Calculated properties

formula	symmetry	theory	remark	energy relative to the composition-weighted average of Ca6GeO8 and Sr6GeO8 in their Fm-3m forms [meV atom⁻¹]
Sr3Ca3GeO8	C2/m	HSE06	doubtful: it includes the strain energy of another functional's geometry	30.79
Sr2Ca4GeO8	No. 139	vdW-DF	doubtful: it includes the strain energy of another functional's geometry	34.06